Crystal & Space group & Functional & Remark & Onset of direct absorption at 1 per μm [eV] & Theoretical onset above band gap [eV] & Onset of direct absorption at 10 per μm [eV] & Direct absorption at 589 nm [per μm] & Efficiency of an ideal solar cell 0.5 μm thick by direct absorption [%] \\
\hline
triclinic C$_{13}$H$_{10}$FNO & No. 2 & r2SCAN+rVV10 shifted to the HSE06 gap & - & 4.16 & 0.10 & 4.17 & 0.00 & 0.0 \\
monoclinic Tl$_{2}$Ca$_{3}$F$_{8}$ & No. 12 & r2SCAN+rVV10 shifted to the HSE06 gap & - & 5.98 & 0.15 & 6.01 & 0.00 & 0.0 \\
monoclinic KCuCrCl$_{6}$ & No. 5 & r2SCAN+U+rVV10 shifted to the HSE06 gap & - & 2.86 & 0.03 & 3.68 & 0.00 & 2.8 \\
tetragonal PrNdO$_{2}$Br$_{2}$ & No. 99 & r2SCAN+rVV10 shifted to the HSE06 gap & 4f levels left out & 6.15 & 0.59 & 6.25 & 0.00 & 0.0 \\
RbAgCu2Br4 & I222 & r2SCAN+rVV10 shifted to the HSE06 gap & - & 4.09 & 0.99 & 4.53 & 0.00 & 0.0 \\
hexagonal Ca$_{2}$Sn$_{3}$O$_{8}$ & No. 186 & r2SCAN shifted to the HSE06 gap & - & 4.25 & 0.33 & 5.41 & 0.00 & 0.0 \\
BaSrYNbO6 & P-1 & r2SCAN shifted to the HSE06 gap & - & 4.92 & 0.20 & 5.10 & 0.00 & 0.0 \\
triclinic C$_{26}$H$_{34}$Br$_{4}$Ru$_{2}$ & No. 2 & r2SCAN+rVV10 shifted to the HSE06 gap & - & 3.48 & 0.09 & 3.89 & 0.00 & 1.3 \\
monoclinic FrBi(CO$_{3}$)$_{2}$ & No. 15 & r2SCAN shifted to the HSE06 gap with spin–orbit coupling & - & 4.94 & 0.04 & 5.01 & 0.00 & 0.0 \\
monoclinic BiMgTaO$_{5}$ & No. 14 & r2SCAN shifted to the HSE06 gap & - & 4.98 & 0.14 & 5.27 & 0.00 & 0.0 \\
monoclinic Rb$_{4}$I$_{2}$BrCl & No. 10 & r2SCAN+rVV10 shifted to the HSE06 gap & - & 4.92 & 0.07 & 6.02 & 0.00 & 0.0 \\
trigonal TlVSbCl$_{6}$ & No. 149 & r2SCAN+U+rVV10 shifted to the HSE06 gap & - & 3.09 & 0.09 & 3.71 & 0.00 & 3.5 \\
Ca2AlF7 & Pnma & r2SCAN shifted to the HSE06 gap & - & 9.88 & 0.27 & 10.56 & 0.00 & 0.0 \\
monoclinic AsSF & No. 11 & r2SCAN+rVV10 shifted to the HSE06 gap & - & 3.59 & 0.15 & 4.21 & 0.00 & 0.9 \\
monoclinic LiC$_{2}$O$_{2}$ & No. 12 & r2SCAN shifted to the HSE06 gap & - & 4.06 & 0.36 & 4.68 & 0.00 & 0.0 \\
monoclinic C$_{10}$H$_{12}$N$_{2}$O$_{5}$S & No. 4 & r2SCAN+rVV10 shifted to the HSE06 gap & - & 5.07 & 0.14 & 5.12 & 0.00 & 0.0 \\